Calculated properties

When H at the Σ7 (21-30)[0001] symmetric tilt grain boundary in hcp Ru (one solute atom per 0.61 nm²) is calculated with RPBE (remark: the same calculation in r2SCAN missed its lab check), the segregation energy from an interstitial site in bulk Ru (negative if bound) (most stable site) is -0.27 eV.